DFT results

Task: estimate the r²SCAN result for Y3InGa3 in #12.
Answer: states at Fermi level 0.48 per eV per atom and unenhanced Sommerfeld coefficient 7.84 mJ/(mol K²)